Simulation summary

[r²SCAN+rVV10] Ge1 Rh1 Te3 in R-3, calculated at 300 K: cubic force at classical thermal amplitudes (% of harmonic) = 16, percentage contribution of four-phonon processes to the scattering of heat-carrying phonons = 6, percentage contribution of tunneling to thermal conductivity = 1
[r²SCAN+rVV10 and r²SCAN] Ba2MgAs2 in Cmc21 (remark: signs depend on the cell's orientation): piezoelectric strain constant d15 = -1.4 pC/N, piezoelectric strain constant d24 = -17.0 pC/N, piezoelectric strain constant d31 = -0.5 pC/N, piezoelectric strain constant d32 = -11.7 pC/N, piezoelectric strain constant d33 = 13.1 pC/N